Calculated properties

r²SCAN run on V_O with 2 N substituting for 2 adjacent O, near the amorphous ZrO2/amorphous Al2O3 interface, 0.1 Å into the a-Al2O3 from interface 1 (remark: one site in one model; a metastable level in HSE06; the defect moves or rebonds away from this site; includes a wider rearrangement of the stack; the same calculation in HSE06 missed its lab check) finished: trap energy ET − EV for the +1/0 transition, with respect to the a-ZrO2 valence band = 1.65 eV
HISS run on V_O–H complex near the a-ZrO2/a-SiO2 interface, 0.3 Å into the a-ZrO2 from interface 1 (remark: one site in one model; includes a wider rearrangement of the stack; its depth differs with its charge; the same calculation in HSE06 missed its lab check) finished: trap energy ET − EV for the +1/-1 transition, with respect to the a-ZrO2 valence band = 4.63 eV